Relaxed structures from a DFT study of Si substituting for Ni at the coincidence interface of Si-terminated NiSi2(111) with O-terminated α-quartz SiO2(0001)

They can include metastable forms and reference structures, such as a clean host or a free molecule. Learned potentials proposed many of the starting structures, and made any amorphous part.

A periodic cell (Ni36O48Si95), relaxed in r2SCAN with the first 33 atoms held:
179
Lattice="9.52 3.2978 0 -7.616 6.5957 0 -0.1953 -0.3357 27.5296" pbc="T T T"
Si -4.753 6.442 22.61
Si -0.022 7.899 22.603
Si -1.244 3.285 22.786
Si 3.394 4.51 22.949
O 3.27 1.289 23.214
O 0.032 6.485 23.381
O -1.68 4.636 23.582
O -0.311 2.35 23.738
O 7.643 2.522 23.679
O -5.038 5.407 23.823
O 2.839 5.8 23.769
O 3.867 3.497 24.172
Si -0.934 5.776 24.534
Si 3.783 1.877 24.675
Si 0.15 2.378 25.323
Si 2.154 5.787 25.291
Si 0.15 8.963 25.319
Si -5.512 5.615 25.396
Si 5.957 5.669 25.535
Ni -1.815 7.686 25.906
Ni 2.075 1.288 26.141
Ni 4.016 4.518 26.146
Ni 0.282 4.607 26.116
Ni 2.062 7.893 26.2
Ni -1.741 1.216 26.251
Ni -3.65 4.499 26.314
Si 5.871 3.309 26.742
Si 0.188 0.184 26.756
Si 2.116 3.443 26.841
Si -1.652 3.479 26.819
Si -3.659 6.703 26.821
Si 3.953 6.721 26.774
Si 0.157 6.785 26.802
Si -1.542 8.127 0.724
Si 4.195 4.813 0.844
Si 0.425 4.88 0.844
Si -1.51 1.579 0.924
Si 2.302 1.588 0.857
Si 2.292 8.177 0.894
Si -3.369 4.899 0.962
Ni 6.105 3.723 1.63
Ni 4.216 7.032 1.63
Ni 0.399 0.487 1.688
Ni -1.466 3.774 1.712
Ni 2.304 3.769 1.729
Ni -3.414 7.088 1.709
Ni 0.38 7.078 1.677
Si 4.206 2.669 2.431
Si 6.126 5.944 2.387
Si -5.321 5.955 2.392
Si -1.5 5.983 2.428
Si 2.294 5.974 2.406
Si 0.396 9.267 2.397
Si 0.411 2.667 2.451
Si 6.1 3.759 3.947
Si 0.393 0.472 3.995
Si -1.492 3.78 4.005
Si 2.306 3.756 4.016
Si -3.407 7.063 3.996
Si 0.409 7.069 3.978
Si 4.207 7.051 3.955
Ni -5.316 5.939 4.73
Ni 6.111 5.961 4.716
Ni 0.388 9.273 4.728
Ni 0.39 2.661 4.796
Ni 4.214 2.661 4.77
Ni -1.491 5.981 4.767
Ni 2.316 5.966 4.753
Si 2.306 1.526 5.507
Si -1.542 1.572 5.534
Si -3.406 4.858 5.501
Si 0.428 4.882 5.534
Si 4.222 4.868 5.513
Si -1.495 8.172 5.536
Si 2.295 8.161 5.502
Si 4.202 2.61 7.08
Si 0.39 2.655 7.103
Si -5.309 5.832 7.144
Si -1.448 5.991 7.089
Si 6.025 6.025 7.121
Si 0.371 9.278 7.059
Si 2.408 6.016 7.15
Ni 2.292 1.507 7.787
Ni -1.56 1.576 7.839
Ni 4.237 4.754 7.79
Ni -3.306 4.913 7.778
Ni 0.452 4.879 7.831
Ni 2.207 8.207 7.768
Ni -1.49 8.175 7.866
Si 2.314 3.718 8.541
Si -1.483 3.783 8.537
Si 0.376 0.447 8.555
Si -3.403 7.045 8.571
Si 0.428 7.071 8.629
Si 6.095 3.764 8.67
Ni 4.192 7.106 8.789
Si 3.959 5.213 10.004
Si -1.442 1.515 10.141
Si 2.318 1.536 10.095
Si -3.533 4.743 10.135
Si 2.47 8.069 10.136
Si 0.376 4.891 10.177
Si -1.505 8.063 10.208
Ni 0.439 0.441 10.83
Ni -1.507 3.692 10.787
Ni 2.286 3.804 10.804
Ni -3.393 6.966 10.845
Ni 0.445 7.139 10.92
Si 5.997 3.769 11.123
Ni 4.237 7.106 11.442
Si 0.467 2.648 11.58
Si -1.445 5.917 11.638
Si 3.939 2.429 11.732
Si -5.319 6.026 11.686
Si 8.069 2.73 11.797
Si 2.18 5.934 11.768
Si -3.314 2.811 11.855
Ni 4.195 4.741 12.352
Si -1.31 3.038 13.127
Si 4.013 6.682 13.652
Si 8.093 4.058 13.848
Si 3.73 3.072 13.91
Si -0.948 5.266 13.876
O 2.859 7.538 14.463
O -0.15 0.113 14.637
O 2.261 3.09 14.633
O 0.523 5.134 14.605
O 4.662 2.083 14.821
O -1.827 6.232 14.818
O 5.223 6.543 14.765
O 6.823 4.249 14.891
Si 2.161 8.646 15.429
Si 1.315 4.048 15.532
Si 6.031 5.452 15.67
Si -2.608 7.352 15.678
O 0.784 8.068 16.049
O -3.933 6.602 16.191
O 0.248 3.085 16.295
O -2.402 3.041 16.476
O 4.945 4.693 16.589
O 2.271 4.861 16.561
O -6.375 5.76 16.629
O -1.694 7.823 16.918
Si -1.025 3.222 17.306
Si -4.974 6.14 17.322
Si -0.175 8.161 17.35
Si 3.597 4.656 17.484
O -0.899 4.698 17.94
O 7.474 3.026 18.038
O -4.461 4.825 18.13
O 3.513 3.213 18.19
O 2.421 0.777 18.33
O 0.31 7.039 18.4
O -1.023 2.11 18.467
O 3.677 5.856 18.543
Si -0.313 5.707 19.065
Si 2.997 2.029 19.163
Si 7.885 4.092 19.184
Si 4.299 7.183 19.22
O 3.081 8.034 19.822
O 0.907 5.043 19.899
O 1.743 2.554 20.027
O -1.583 6.112 19.962
O -0.472 0.205 20.11
O 4.258 1.555 20.054
O 6.582 4.447 20.09
O -4.176 3.437 20.364
Si 1.115 3.766 20.882
Si -2.463 7.088 20.886
Si 2.305 8.982 20.861
Si 5.877 5.436 21.173
O -0.37 3.479 21.439
O -3.474 6.088 21.678
O -6.121 6.474 21.749
O 1.285 8.028 21.674
O -1.427 7.962 21.785
O 4.616 4.752 21.928
O 2.13 3.999 22.103
O -2.601 2.552 22.324

A periodic cell (Ni36O48Si95), relaxed in r2SCAN with the first 33 atoms held:
179
Lattice="9.52 3.2978 0 -7.616 6.5957 0 -0.1953 -0.3357 27.5296" pbc="T T T"
Si -4.753 6.442 22.61
Si -0.022 7.899 22.603
Si -1.244 3.285 22.786
Si 3.394 4.51 22.949
O 3.27 1.289 23.214
O 0.032 6.485 23.381
O -1.68 4.636 23.582
O -0.311 2.35 23.738
O 7.643 2.522 23.679
O -5.038 5.407 23.823
O 2.839 5.8 23.769
O 3.867 3.497 24.172
Si -0.934 5.776 24.534
Si 3.783 1.877 24.675
Si 0.15 2.378 25.323
Si 2.154 5.787 25.291
Si 0.15 8.963 25.319
Si -5.512 5.615 25.396
Si 5.957 5.669 25.535
Ni -1.815 7.686 25.906
Ni 2.075 1.288 26.141
Ni 4.016 4.518 26.146
Ni 0.282 4.607 26.116
Ni 2.062 7.893 26.2
Ni -1.741 1.216 26.251
Ni -3.65 4.499 26.314
Si 5.871 3.309 26.742
Si 0.188 0.184 26.756
Si 2.116 3.443 26.841
Si -1.652 3.479 26.819
Si -3.659 6.703 26.821
Si 3.953 6.721 26.774
Si 0.157 6.785 26.802
Si -1.545 8.145 0.719
Si 4.196 4.831 0.841
Si 0.424 4.903 0.845
Si -1.512 1.603 0.923
Si 2.298 1.608 0.857
Si 2.29 8.199 0.894
Si -3.368 4.919 0.961
Ni 6.105 3.744 1.633
Ni 4.219 7.053 1.628
Ni 0.391 0.512 1.69
Ni -1.466 3.798 1.719
Ni 2.305 3.792 1.726
Ni -3.418 7.111 1.703
Ni 0.372 7.109 1.675
Si 4.205 2.691 2.43
Si -5.326 5.981 2.385
Si -1.503 6.01 2.428
Si 2.289 6.003 2.394
Si 6.126 5.967 2.392
Si 0.392 9.295 2.413
Si 0.413 2.693 2.453
Si 6.098 3.797 3.95
Si 0.387 0.518 3.998
Si -1.489 3.814 4.012
Si 2.31 3.803 4.011
Si -3.41 7.102 3.989
Si 0.398 7.121 3.976
Si 4.207 7.093 3.952
Ni -5.326 5.988 4.714
Ni 2.304 6.027 4.733
Ni 6.111 5.997 4.729
Ni 0.404 2.708 4.801
Ni 4.214 2.695 4.769
Ni 8 2.73 4.755
Ni -1.498 6.019 4.765
Si -1.531 1.629 5.545
Si 2.31 1.566 5.521
Si -3.423 4.904 5.487
Si 0.432 4.935 5.522
Si 4.199 4.911 5.483
Si -1.498 8.213 5.538
Si 2.297 8.211 5.513
Si 0.422 2.714 7.107
Si 4.211 2.662 7.085
Si 7.989 2.757 7.087
Si -5.323 5.91 7.125
Si -1.461 6.058 7.08
Si 2.405 6.088 7.145
Si 6.004 6.061 7.135
Ni 4.195 4.807 7.742
Ni 2.306 1.562 7.81
Ni -3.35 4.977 7.753
Ni 0.465 4.957 7.816
Ni 2.224 8.279 7.784
Ni -1.531 1.664 7.859
Ni -1.488 8.222 7.87
Si -1.485 3.886 8.42
Si 0.388 0.514 8.588
Si 2.322 3.776 8.551
Si 6.08 3.826 8.594
Si -3.387 7.105 8.594
Si 0.429 7.159 8.633
Ni 4.175 7.077 8.835
Si 2.359 1.539 10.145
Si -3.7 4.812 10.09
Si 0.485 4.999 10.137
Si 4.164 5.06 10.06
Si -1.518 1.443 10.177
Si 2.503 8.129 10.168
Si -1.47 8.22 10.258
Si -1.536 3.808 10.751
Ni 2.274 3.796 10.807
Ni 0.44 0.467 10.862
Ni 6.008 3.828 10.868
Ni -3.346 6.973 10.871
Ni 0.498 7.169 10.929
Ni 4.275 7.104 11.474
Si 0.454 2.633 11.623
Si 4.123 2.562 11.607
Si 2.24 5.96 11.73
Si -1.365 6.059 11.713
Si 7.986 2.772 11.775
Si -5.305 6.055 11.756
Si 6.157 5.883 11.868
Ni 4.041 4.78 12.482
Si -1.338 2.958 13.189
Si 4.054 6.648 13.716
Si 3.726 3.026 13.873
Si 8.069 3.993 13.872
Si -0.947 5.185 13.89
O 2.888 7.494 14.51
O -0.161 0.048 14.634
O 2.254 2.972 14.608
O 0.531 5.04 14.598
O 4.651 1.974 14.723
O 5.289 6.529 14.8
O 6.794 4.168 14.911
O -1.839 6.121 14.856
Si 2.159 8.601 15.449
Si 1.341 3.962 15.517
Si 6.057 5.402 15.696
Si -2.622 7.289 15.652
O 0.779 8.016 16.052
O -3.958 6.579 16.192
O 0.293 3.023 16.334
O -2.352 2.975 16.481
O 2.312 4.798 16.511
O 4.973 4.665 16.629
O -6.403 5.748 16.658
O -1.713 7.814 16.876
Si -0.992 3.178 17.327
Si -4.987 6.109 17.331
Si -0.199 8.141 17.336
Si 3.603 4.615 17.482
O -0.885 4.664 17.941
O 7.459 3.011 18.016
O -4.473 4.779 18.112
O 3.508 3.171 18.183
O 2.425 0.732 18.36
O 0.274 7.029 18.403
O -1.016 2.085 18.504
O 3.648 5.819 18.541
Si -0.322 5.686 19.067
Si 2.993 2.001 19.172
Si 7.892 4.048 19.184
Si 4.307 7.133 19.211
O 0.906 5.037 19.9
O 3.113 7.976 19.864
O 1.742 2.544 20.029
O -1.597 6.081 19.962
O -0.444 0.142 20.066
O 4.259 1.542 20.064
O 6.608 4.379 20.125
O -4.133 3.379 20.318
Si 1.117 3.76 20.881
Si -2.461 7.071 20.888
Si 2.323 8.95 20.863
Si 5.895 5.401 21.172
O -0.368 3.475 21.441
O -3.473 6.076 21.686
O -6.119 6.472 21.747
O 1.292 8.019 21.686
O -1.421 7.95 21.776
O 4.619 4.748 21.93
O 2.133 3.996 22.101
O -2.598 2.545 22.326

A slab (Ni36O48Si95), relaxed in r2SCAN with the first 33 atoms held:
179
Lattice="9.52 3.2978 0 -7.616 6.5957 0 0 0 39.83" pbc="T T F"
Si -4.753 6.442 14.971
Si -0.022 7.899 14.964
Si -1.244 3.285 15.147
Si 3.394 4.51 15.31
O 3.27 1.289 15.575
O 0.032 6.485 15.743
O -1.68 4.636 15.944
O 0.027 9.118 16.041
O -0.311 2.35 16.1
O 2.839 5.8 16.13
O -5.038 5.407 16.185
O 3.867 3.497 16.533
Si -0.934 5.776 16.896
Si 3.783 1.877 17.036
Si 0.15 2.378 17.685
Si 2.154 5.787 17.652
Si 0.15 8.963 17.681
Si -5.512 5.615 17.757
Si 5.957 5.669 17.897
Ni -1.815 7.686 18.267
Ni 2.075 1.288 18.502
Ni 4.016 4.518 18.508
Ni 0.282 4.607 18.478
Ni 7.779 4.514 18.612
Ni 2.062 7.893 18.561
Ni -3.65 4.499 18.675
Si 0.188 0.184 19.118
Si 5.871 3.309 19.104
Si 3.953 6.721 19.136
Si 2.116 3.443 19.202
Si -1.652 3.479 19.181
Si -3.659 6.703 19.183
Si 0.157 6.785 19.164
O 6.5 5.006 6.491
O -1.655 6.476 6.513
O 2.996 8.052 6.514
O 1.885 3.205 6.587
O 7.27 3.974 7.467
O 2.555 2.16 7.619
O 3.384 6.95 7.627
O -1.047 5.508 7.652
Si 6.283 5.106 8.089
Si -2.118 6.666 8.052
Si 2.556 8.285 8.053
Si 1.563 3.326 8.168
O -3.59 6.287 8.527
O 1.031 8.229 8.506
O 0.141 2.9 8.761
O 4.916 4.63 8.764
O -2.544 2.997 8.94
O -6.204 6.039 8.998
O -1.567 7.872 8.969
O 2.236 4.487 9.069
Si -4.748 6.306 9.645
Si -0.121 8.197 9.627
Si -1.129 3.18 9.718
Si 3.676 4.712 9.788
O -0.967 4.667 10.324
O 2.778 1.153 10.362
O 7.369 3.017 10.4
O 3.719 6.159 10.499
O -4.414 5.132 10.716
O 0.253 7.018 10.673
O -1.154 2.116 10.935
O 3.824 3.546 10.904
Si -0.331 5.7 11.396
Si 3.156 2.208 11.521
Si 4.378 7.226 11.517
Si 7.894 4.01 11.569
O 0.893 5.054 12.243
O 1.783 2.587 12.301
O 9.184 3.374 12.284
O -1.571 6.128 12.328
O 3.163 7.844 12.359
O 4.254 1.547 12.488
O 5.442 6.521 12.506
O 6.696 4.235 12.644
Si 1.13 3.764 13.204
Si 2.352 8.925 13.214
Si -2.459 7.067 13.273
Si 5.916 5.354 13.521
O -0.338 3.456 13.809
O 1.264 8.058 14.03
O -3.473 6.055 14.055
O -6.122 6.482 14.11
O -1.443 7.941 14.189
O 4.629 4.771 14.314
O 2.153 3.997 14.429
O -2.618 2.601 14.676
Si -1.744 7.788 20.62
Si 0.226 4.541 20.742
Si 4.001 4.475 20.737
Si 2.105 1.25 20.751
Si 7.816 4.534 20.819
Si 2.095 7.837 20.788
Si -3.571 4.551 20.858
Ni 5.906 3.387 21.525
Ni 4.013 6.691 21.529
Ni 0.205 0.147 21.587
Ni -1.67 3.432 21.606
Ni 2.107 3.439 21.616
Ni -3.621 6.742 21.597
Ni 0.178 6.745 21.565
Si 0.216 2.333 22.331
Si 4.004 2.327 22.311
Si -5.52 5.611 22.296
Si -1.7 5.644 22.309
Si 2.088 5.641 22.302
Si 5.922 5.607 22.286
Si 0.198 8.932 22.29
Si 5.894 3.425 23.846
Si 0.199 0.14 23.898
Si -1.693 3.438 23.903
Si 2.11 3.429 23.906
Si -3.612 6.709 23.887
Si 0.204 6.747 23.872
Si 3.998 6.709 23.862
Ni 4.009 2.306 24.639
Ni -5.518 5.588 24.643
Ni -1.686 5.64 24.639
Ni 5.9 5.626 24.623
Ni 0.186 8.955 24.621
Ni 0.205 2.34 24.671
Ni 2.094 5.644 24.658
Si 2.099 1.187 25.399
Si -3.592 4.525 25.412
Si 4 4.521 25.384
Si 7.791 4.558 25.422
Si -1.692 7.831 25.408
Si 2.079 7.836 25.423
Si 0.219 4.545 25.451
Si 3.991 2.249 26.958
Si 0.193 2.332 26.994
Si -1.632 5.649 26.969
Si 5.794 5.688 27.046
Si 0.163 8.981 26.956
Si -5.512 5.46 27.072
Si 2.199 5.693 27.08
Ni 3.994 4.377 27.64
Ni 2.071 1.149 27.674
Ni -3.458 4.583 27.687
Ni 7.787 4.582 27.711
Ni -1.678 7.835 27.714
Ni 1.962 7.897 27.701
Ni 0.231 4.534 27.763
Si 2.099 3.363 28.435
Si 0.165 0.137 28.522
Si 5.907 3.444 28.462
Si -3.599 6.738 28.454
Ni 3.998 6.726 28.509
Si -1.675 3.439 28.583
Si 0.195 6.721 28.563
Si 2.108 1.176 30.032
Si -3.745 4.462 29.992
Si 3.947 4.626 29.953
Si 2.235 7.757 30.026
Si 0.161 4.519 30.147
Si 7.85 4.483 30.059
Si -1.675 7.849 30.077
Ni 2.075 3.37 30.659
Ni 5.856 3.485 30.704
Ni -3.596 6.72 30.689
Ni 0.238 0.09 30.807
Ni 0.221 6.731 30.844
Ni -1.736 3.353 30.919
Ni 3.967 6.644 31.023
Si 3.994 2.339 31.492
Si -5.448 5.637 31.634
Si -1.722 5.686 31.563
Si 0.192 8.942 31.616
Si 2.059 5.551 31.68
Si 5.845 5.621 31.689
Si 0.338 2.224 31.791
Si 2.206 3.579 33.012
Si 6.319 3.623 33.052
Si -2.663 4.258 33.142
Si -1.579 2.246 33.215
Si 4.453 7.199 33.301
Si 4.243 2.484 33.863

A slab (Ni37O48Si94), relaxed in r2SCAN with the first 33 atoms held:
179
Lattice="9.52 3.2978 0 -7.616 6.5957 0 0 0 39.83" pbc="T T F"
Si -4.753 6.442 14.971
Si -0.022 7.899 14.964
Si -1.244 3.285 15.147
Si 3.394 4.51 15.31
O 3.27 1.289 15.575
O 0.032 6.485 15.743
O -1.68 4.636 15.944
O 0.027 9.118 16.041
O -0.311 2.35 16.1
O 2.839 5.8 16.13
O -5.038 5.407 16.185
O 3.867 3.497 16.533
Si -0.934 5.776 16.896
Si 3.783 1.877 17.036
Si 0.15 2.378 17.685
Si 2.154 5.787 17.652
Si 0.15 8.963 17.681
Si -5.512 5.615 17.757
Si 5.957 5.669 17.897
Ni -1.815 7.686 18.267
Ni 2.075 1.288 18.502
Ni 4.016 4.518 18.508
Ni 0.282 4.607 18.478
Ni 7.779 4.514 18.612
Ni 2.062 7.893 18.561
Ni -3.65 4.499 18.675
Si 0.188 0.184 19.118
Si 5.871 3.309 19.104
Si 3.953 6.721 19.136
Si 2.116 3.443 19.202
Si -1.652 3.479 19.181
Si -3.659 6.703 19.183
Si 0.157 6.785 19.164
O 6.502 5.008 6.492
O -1.654 6.475 6.514
O 3.002 8.06 6.516
O 1.881 3.211 6.587
O 7.271 3.973 7.466
O 2.554 2.162 7.614
O 3.391 6.956 7.626
O -1.048 5.505 7.652
Si 6.284 5.105 8.09
Si -2.119 6.663 8.052
Si 2.558 8.287 8.055
Si 1.562 3.325 8.169
O -3.591 6.283 8.526
O 1.032 8.224 8.504
O 0.142 2.896 8.764
O 4.916 4.627 8.762
O -2.543 2.994 8.944
O -6.206 6.039 9.005
O -1.566 7.868 8.97
O 2.236 4.485 9.072
Si -4.747 6.309 9.647
Si -0.12 8.197 9.626
Si -1.128 3.178 9.721
Si 3.678 4.714 9.789
O -0.963 4.667 10.323
O 2.785 1.161 10.355
O 7.37 3.021 10.393
O 3.722 6.165 10.492
O -4.414 5.138 10.723
O 0.253 7.021 10.677
O -1.153 2.117 10.941
O 3.826 3.553 10.91
Si -0.33 5.701 11.397
Si 3.158 2.212 11.521
Si 4.384 7.224 11.518
Si 7.899 4.006 11.568
O 0.894 5.056 12.244
O 1.783 2.587 12.299
O 9.192 3.362 12.27
O -1.571 6.126 12.329
O 3.174 7.832 12.374
O 4.253 1.546 12.489
O 5.454 6.511 12.496
O 6.705 4.225 12.65
Si 1.13 3.764 13.205
Si 2.356 8.921 13.214
Si -2.46 7.066 13.273
Si 5.921 5.348 13.52
O -0.339 3.456 13.808
O 1.263 8.059 14.028
O -3.473 6.054 14.055
O -6.124 6.484 14.11
O -1.444 7.94 14.19
O 4.628 4.771 14.31
O 2.152 3.994 14.431
O -2.618 2.598 14.677
Si -1.742 7.786 20.62
Si 0.226 4.541 20.743
Si 3.999 4.475 20.737
Si 2.101 1.25 20.752
Si 7.81 4.537 20.819
Si 2.096 7.836 20.786
Si -3.574 4.553 20.858
Ni 5.904 3.384 21.522
Ni 4.012 6.691 21.528
Ni 0.196 0.147 21.581
Ni -1.674 3.436 21.609
Ni 2.106 3.437 21.619
Ni -3.623 6.746 21.596
Ni 0.183 6.744 21.565
Si 0.213 2.331 22.325
Si 4.003 2.329 22.313
Si -5.525 5.613 22.285
Si 2.089 5.638 22.304
Si 5.919 5.603 22.282
Si -1.7 5.651 22.305
Si 0.193 8.93 22.293
Si 5.892 3.419 23.844
Si 0.188 0.139 23.892
Si -1.697 3.444 23.905
Si 2.111 3.422 23.91
Si -3.618 6.716 23.885
Si 0.21 6.744 23.872
Si 3.999 6.705 23.86
Ni 4.013 2.308 24.649
Ni -5.527 5.593 24.622
Ni 5.899 5.615 24.616
Ni -1.688 5.66 24.632
Ni 0.18 8.948 24.626
Ni 0.2 2.337 24.659
Ni 2.104 5.63 24.664
Si 2.099 1.188 25.392
Si -3.596 4.525 25.371
Si 0.211 4.544 25.432
Si 4.006 4.515 25.415
Si 7.791 4.553 25.42
Si -1.696 7.84 25.443
Si 2.078 7.828 25.408
Si 0.195 2.335 26.98
Si 3.991 2.255 26.979
Si -5.524 5.465 27.044
Si -1.645 5.679 26.963
Si 5.791 5.671 27.039
Si 0.145 8.982 26.969
Si 2.204 5.674 27.087
Ni -3.468 4.579 27.618
Ni 2.075 1.157 27.661
Ni 4.011 4.367 27.693
Ni 0.21 4.544 27.726
Ni 7.79 4.582 27.706
Ni 1.951 7.884 27.673
Ni -1.694 7.859 27.779
Si 2.077 3.368 28.43
Si -3.61 6.715 28.44
Ni 4.007 6.734 28.443
Si 0.188 0.13 28.474
Si -1.702 3.445 28.538
Si 5.927 3.455 28.567
Si 0.174 6.73 28.558
Si -3.777 4.413 29.915
Si 3.916 4.498 30.035
Si 7.909 4.493 30.036
Si 2.204 7.742 29.982
Si 2.19 1.204 30.084
Si 0.094 4.56 30.101
Si -1.779 7.911 30.232
Ni 1.889 3.414 30.64
Ni -3.605 6.578 30.648
Ni -7.326 6.65 30.729
Ni 0.197 6.737 30.836
Ni -1.782 3.365 30.868
Ni 6.03 3.565 30.864
Ni 3.919 6.631 30.927
Ni 3.942 2.387 31.241
Si -1.728 5.67 31.526
Si 0.333 8.888 31.539
Si 0.254 2.187 31.585
Si -5.452 5.582 31.582
Si 2.036 5.539 31.653
Si 5.827 5.699 31.698
Si 4.701 3.682 32.887
Si 2.309 3.511 32.979
Si -2.678 4.257 33.135
Si -1.397 2.367 33.194
Si 6.965 3.558 33.239
Si 4.424 7.056 33.267

A slab (Ni36O48Si95), relaxed in r2SCAN with the first 33 atoms held:
179
Lattice="9.52 3.2978 0 -7.616 6.5957 0 0 0 39.83" pbc="T T F"
Si -4.753 6.442 14.971
Si -0.022 7.899 14.964
Si -1.244 3.285 15.147
Si 3.394 4.51 15.31
O 3.27 1.289 15.575
O 0.032 6.485 15.743
O -1.68 4.636 15.944
O 0.027 9.118 16.041
O -0.311 2.35 16.1
O 2.839 5.8 16.13
O -5.038 5.407 16.185
O 3.867 3.497 16.533
Si -0.934 5.776 16.896
Si 3.783 1.877 17.036
Si 0.15 2.378 17.685
Si 2.154 5.787 17.652
Si 0.15 8.963 17.681
Si -5.512 5.615 17.757
Si 5.957 5.669 17.897
Ni -1.815 7.686 18.267
Ni 2.075 1.288 18.502
Ni 4.016 4.518 18.508
Ni 0.282 4.607 18.478
Ni 7.779 4.514 18.612
Ni 2.062 7.893 18.561
Ni -3.65 4.499 18.675
Si 0.188 0.184 19.118
Si 5.871 3.309 19.104
Si 3.953 6.721 19.136
Si 2.116 3.443 19.202
Si -1.652 3.479 19.181
Si -3.659 6.703 19.183
Si 0.157 6.785 19.164
O 6.503 5.007 6.495
O -1.652 6.474 6.516
O 3.001 8.059 6.518
O 1.88 3.211 6.59
O 7.272 3.974 7.47
O 2.554 2.162 7.616
O 3.39 6.954 7.628
O -1.047 5.504 7.654
Si 6.284 5.105 8.093
Si -2.118 6.663 8.055
Si 2.558 8.286 8.057
Si 1.562 3.326 8.171
O -3.591 6.284 8.527
O 1.033 8.223 8.508
O 0.142 2.896 8.767
O 4.917 4.627 8.766
O -2.544 2.995 8.946
O -6.205 6.038 9.007
O -1.566 7.868 8.973
O 2.236 4.485 9.074
Si -4.747 6.309 9.648
Si -0.12 8.197 9.629
Si -1.128 3.179 9.723
Si 3.678 4.714 9.791
O -0.963 4.668 10.324
O 2.785 1.161 10.356
O 7.37 3.022 10.395
O 3.723 6.165 10.495
O -4.412 5.138 10.724
O 0.253 7.023 10.681
O -1.154 2.118 10.944
O 3.826 3.553 10.913
Si -0.329 5.701 11.399
Si 3.159 2.211 11.522
Si 4.384 7.226 11.519
Si 7.898 4.007 11.57
O 0.896 5.054 12.244
O 1.783 2.585 12.301
O 9.191 3.365 12.274
O -1.569 6.124 12.334
O 3.172 7.835 12.372
O 4.254 1.545 12.488
O 5.453 6.514 12.5
O 6.702 4.226 12.65
Si 1.13 3.762 13.206
Si 2.355 8.921 13.214
Si -2.459 7.066 13.274
Si 5.92 5.349 13.521
O -0.339 3.455 13.808
O 1.263 8.058 14.028
O -3.473 6.053 14.056
O -6.124 6.484 14.111
O -1.445 7.941 14.191
O 4.627 4.771 14.31
O 2.152 3.994 14.433
O -2.618 2.598 14.678
Si -1.744 7.789 20.621
Si 0.227 4.542 20.741
Si 4.002 4.478 20.739
Si 2.104 1.248 20.752
Si 7.815 4.536 20.818
Si 2.095 7.837 20.788
Si -3.571 4.553 20.856
Ni 5.907 3.389 21.526
Ni 4.014 6.696 21.53
Ni 0.201 0.147 21.583
Ni -1.67 3.432 21.601
Ni 2.106 3.437 21.612
Ni -3.62 6.743 21.599
Ni 0.177 6.746 21.563
Si 0.215 2.332 22.326
Si 4.004 2.329 22.306
Si -5.522 5.616 22.292
Si -1.701 5.642 22.306
Si 2.087 5.64 22.292
Si 5.923 5.609 22.282
Si 0.197 8.932 22.29
Si 5.897 3.429 23.848
Si 0.197 0.141 23.896
Si -1.691 3.437 23.896
Si 2.114 3.428 23.902
Si -3.609 6.712 23.889
Si 0.204 6.745 23.869
Si 4 6.717 23.861
Ni 4.014 2.311 24.636
Ni -5.521 5.602 24.642
Ni -1.685 5.633 24.636
Ni 2.099 5.64 24.64
Ni 5.902 5.632 24.619
Ni 0.187 8.951 24.624
Ni 0.208 2.339 24.663
Si 2.103 1.196 25.404
Si -3.601 4.53 25.402
Si 0.223 4.545 25.438
Si 4.002 4.528 25.384
Si 7.792 4.559 25.412
Si -1.696 7.825 25.402
Si 2.085 7.828 25.411
Si 0.2 2.34 26.982
Si 3.992 2.264 26.956
Si -1.649 5.649 26.961
Si 5.792 5.7 27.046
Si 0.169 8.972 26.956
Si -5.523 5.485 27.067
Si 2.198 5.685 27.06
Ni 3.994 4.397 27.642
Ni 2.076 1.181 27.69
Ni 0.228 4.541 27.748
Ni -3.494 4.604 27.677
Ni 7.791 4.589 27.702
Ni -1.686 7.825 27.705
Ni 1.979 7.872 27.685
Si 5.906 3.433 28.447
Si 0.174 0.121 28.468
Si 2.101 3.394 28.465
Si -1.699 3.462 28.523
Si -3.605 6.751 28.479
Si 0.196 6.731 28.55
Ni 4.001 6.728 28.625
Si 2.124 1.237 30.041
Si -3.762 4.502 29.993
Si 7.85 4.49 30.008
Si 3.955 4.633 29.952
Si 2.263 7.737 30.038
Si 0.142 4.546 30.107
Si -1.669 7.838 30.069
Ni 0.23 0.088 30.727
Ni 2.03 3.435 30.729
Ni 5.895 3.426 30.705
Ni -3.608 6.763 30.737
Ni -1.78 3.435 30.829
Ni 0.243 6.739 30.84
Ni 4.041 6.655 31.18
Si 0.214 2.254 31.529
Si 5.973 5.535 31.494
Si -1.703 5.732 31.538
Si 3.966 2.399 31.556
Si -5.499 5.697 31.599
Si 0.227 8.943 31.575
Si 2.055 5.557 31.661
Si -1.497 2.281 33.121
Si 6.366 3.753 33.144
Si 2.486 3.574 33.174
Si -2.5 4.325 33.161
Si 4.19 5.321 33.191
Si -4.896 4.329 33.416
